| formula | symmetry | case | theory | density of states within about 0.2 eV of the Fermi energy [states/eV per atom] | mean carrier speed at the Fermi energy [10⁵ m/s] |
|---|---|---|---|---|---|
| LuCu2In | Fm-3m | using the LuAu2In cell parameters | PBEsol | 0.396 | 7.219 |